DFT results

Task: estimate the DFT (PBEsol) result for the band of the O-H stretch of weakly hydrogen-bonded OH bonded to Si (one mode per cell) at the reacting site before the step Al-O-H* + Hf(NMe2)4 → Al-O-Hf(NMe2)3* + HNMe2 (earlier: AlMe3 monomer binds at O-H and loses Me as CH4, then H2O replaces the grafted group's Me with OH, releasing CH4 (twice)) on hydroxylated α-cristobalite SiO₂(101) (single silanols, 4.9 OH/nm²) (1.6 nm² cell) (remark: not checked against measurements; rough, from few k-points).
Answer: infrared band strength per cell, summed over the two in-plane axes 81 km/mol